DFT results

compound, symmetry, theory, result
In3Ga3As2Sb4, P3m1, DFT (r2SCAN), average volume per atom 29.9 Å³ per atom
AgO2Sr, P4/mmm, DFT (LDA), "elastic stiffness constant C13 36.78 GPa; elastic stiffness constant C33 149.9 GPa; elastic stiffness constant C44 31.90 GPa; Poisson's ratio from the Hill-averaged bulk and shear moduli 0.289; speed of sound (longitudinal, polycrystalline) 5.434 km s⁻¹; speed of sound (shear waves, polycrystal) 2.962 km s⁻¹"